DFT results

[r2SCAN+rVV10] EuOI (space group P4/nmm): fractional change in magnetic moment per fractional change in volume = 0.05, B = 24.5 GPa
[r²SCAN] intermetallic Sc4RhAgGa2 (space group R-3m): Ga NQCC (absolute value) = 4.87 MHz, highest Ga NQR frequency = 2.43 MHz
[r²SCAN] intermetallic Mg4GaSn3 (space group Pmm2): bare Drude plasma energy = 4.96 eV, minimum principal-axis bare plasma energy ħω_p,min = 4.58 eV, lowest plasmon excitation energy = 13.03 eV, solar absorptance of an opaque sample = 38 %, T_lum (film thickness 10 nm) = 11 %, energy width ΔE of the hyperbolic window = 0.00 eV
[r2SCAN+U] CaFeSiO5 (space group C2/c): first-neighbor distance r(Si–O) = 1.62 Å, first-neighbor distance r(Fe–O) = 1.81 Å, first-neighbor distance r(Ca–O) = 2.30 Å